{"formula": "oxygen vacancy close to the interface between amorphous SiO2 and (-201) β-Ga2O3", "case": "6.1 Å into the β-Ga2O3 from interface 1, at a site bonded to 4 Ga", "xc": "HSE", "remark": "one site in one model; a metastable level; this method missed its lab check", "defect transition energy (+1/0) measured upward from the top of the β-Ga2O3 valence band [eV]": 2.80, "transition level below conduction band of β-Ga2O3 (+1/0) [eV]": 1.39, "ε(+1/0) − E_VBM, a-SiO2 [eV]": 3.62, "(+1/0) charge transition level below the CBM of amorphous SiO2 [eV]": 3.85}